{"compound": "Pb₂PoO₃(TeO₃)", "space_group": "P2₁", "method": "r2SCAN", "volume [Å³/atom]": 17.6}
{"compound": "Mn₂SnS₃", "space_group": "P-3m1", "method": "HSE06", "computed least direct gap [eV]": 2.22}
{"compound": "NaAuIn2", "space_group": "Cmcm", "method": "r²SCAN+rVV10", "density [g/cm³]": 8.23, "energy above competing phases [meV/atom]": -46, "cohesive energy [eV/atom]": 2.92, "states at Fermi level [per eV per atom]": 0.30}
{"compound": "KBaSb2O6", "space_group": "Fm-3m", "method": "phonons alone in PBEsol, at 300 K", "mean free path of electrons at 300 K [nm]": 7.8}